compound; symmetry; functional; heat of formation [eV atom⁻¹]
ScZnInO4; R3m; DFT-PBEsol; -2.2